Simulation summary

DFT-r2SCAN predicts that the Ru(0001)/Ti(0001) coincidence interface with a solute B atom (most stable site, 1 solute atom per 1.01 nm² of interface area, commensurate at 16:13 surface cells, rotation 13.9°, ε(Ti) = 2.2% and 2.2%) (remark: an idealized interface, with no sites tried inside the Ti) has a closest B-Ru separation at the solute atom of 2.10 Å, a closest B-Ti separation at the solute atom of 2.23 Å and a Voronoi volume of the B solute of 10.9 Å3.